InGaZnO4 in the amorphous phase, O atom (bonded to 2 Ga and 1 Zn; 3.00 Å from the defect) at an O vacancy (charge +2; the missing O was bonded to 1 Ga and 2 Zn; nearest metals Zn at 1.9 Å, Ga at 2.1 Å, Zn at 2.6 Å, Zn at 2.8 Å and Zn at 3.3 Å) by r2SCAN meta-GGA (remark: not checked against measurements; a learned potential made the glass; without the cell's charged background, about 0.2 eV higher per unit of positive charge; with the core hole its sign may differ) => O 1s BE shift (initial state only) vs. mean O BE of the defect-free film 0.67 eV, change in the atom's initial-state O 1s binding energy on introducing the defect 0.30 eV